First-principles data

Formula & Space group & Case & Method & Seebeck coefficient at 300 K and a carrier concentration of 1e+18 cm⁻³ [μV K⁻¹] & Seebeck coefficient at 300 K and a carrier concentration of 1e+19 cm⁻³ [μV K⁻¹] & Seebeck coefficient at 300 K and a carrier concentration of 1e+20 cm⁻³ [μV K⁻¹] & Seebeck coefficient at 300 K and a carrier concentration of 1e+21 cm⁻³ [μV K⁻¹] \\
\hline
La$_2$ScTaO$_7$ & Imma & p-type carriers & HSE06 + SOC & 626 & 429 & 240 & 90 \\
Zr$_{2}$SbP & P6$_{3}$/mmc & n-type carriers & HSE06 + SOC & -23 & -23 & -22 & -14 \\